First-principles data

When MgCrSi4O10 (P4/ncc) is calculated with r2SCAN+U, the ⟨V_Bader⟩(Mg) is 5.2 Å^3, the ⟨V_Bader⟩(Cr) is 14.6 Å^3, the ⟨V_Bader⟩(Si) is 2.7 Å^3 and the ⟨V_Bader⟩(O) is 16.2 Å^3. When Zr(SO4)2·4H2O (Fddd) is calculated with HSE06, the calculated VBM–CBM gap is 5.85 eV.